Ir(CH2CHCH2)(CO)3 on O/Ir(111) at an O precoverage of 7.4 atoms/nm², 1.61 nm² surface supercell; r²SCAN+rVV10//rev-vdW-DF2 (remark: the same calculation in rev-vdW-DF2 missed its lab check on clean surfaces; a ligand is bound by another atom than usual; an adsorbed state may be short-lived); adsorption energy E_ads (negative = bound): -3.23 eV
RuF5 on B/Ru(0001) at an B precoverage of 23.6 atoms/nm², 1.02 nm² surface supercell; rev-vdW-DF2 (remark: this method missed its lab check on clean surfaces; the surface itself rearranges; the layer rearranges into a higher form than its reference, and a lower one may exist; an adsorbed state may be short-lived; it may split as it lands; the layer has a lower arrangement that the search missed; the search may have missed a lower arrangement of the layer); adsorption energy E_ads (negative = bound): -5.33 eV; shift in adsorption energy vs. the clean surface (positive if weaker): -0.90 eV